DFT-LDA run on Ni3Cd3Te4 [Pm] (remark: doubtful: it includes the strain energy of another functional's geometry) finished: ΔE_f = -0.03 eV/atom
r2SCAN+rVV10 run on CoRh [P3m1] (remark: doubtful: it includes the strain energy of another functional's geometry) finished: ΔE_f = 0.06 eV/atom
MACE-MPA-0 (machine-learned potential) run on Cd3ZnS2Se2 [P3m1] finished: ΔE_f = -0.63 eV/atom
PBE+D3(BJ) run on InAlAsSb [Pmm2] finished: ΔE_f = -0.16 eV/atom
MACE-MPA-0 (machine-learned potential) run on Ti4FeIr2Ni [R-3m] finished: ΔE_f = -0.65 eV/atom
r²SCAN run on Ag2Bi2S3Te3 [Cm] (remark: doubtful: it includes the strain energy of another functional's geometry) finished: ΔE_f = -0.03 eV/atom
LAK run on CdHgSe2 [R3m] (remark: doubtful: it includes the strain energy of another functional's geometry) finished: ΔE_f = -0.43 eV/atom
optB88-vdW run on WTa3SeTe7 [Pm] finished: ΔE_f = -0.32 eV/atom
GGA-PBE run on GaNbC2 [P63mc] (remark: doubtful: it includes the strain energy of another functional's geometry) finished: ΔE_f = 0.28 eV/atom
PET-OMAD-S (machine-learned potential) run on WNbS2Te2 [P-6m2] (remark: doubtful: it includes the strain energy of another functional's geometry) finished: ΔE_f = -0.58 eV/atom
DFT-LDA run on HfWN2 [P-6m2] (remark: doubtful: it includes the strain energy of another functional's geometry) finished: ΔE_f = -1.23 eV/atom
DFT-LDA run on TaNbCo6 [P4/mmm] (remark: doubtful: it includes the strain energy of another functional's geometry) finished: ΔE_f = -0.30 eV/atom
MACE-MPA-0 (machine-learned potential) run on Mn2Fe4CdSn [R-3m] finished: ΔE_f = 0.26 eV/atom
revPBE run on TiCl2 [Fm-3m] (remark: doubtful: it includes the strain energy of another functional's geometry) finished: ΔE_f = -1.08 eV/atom [experiment: TiCl2 (P-3m1): formation enthalpy -1.775 eV/atom (298 K)]
GGA-PBEsol run on Ca3P4 [Fdd2] finished: ΔE_f = -1.00 eV/atom
GGA-PBE run on CoPtCu [P3m1] finished: ΔE_f = 0.02 eV/atom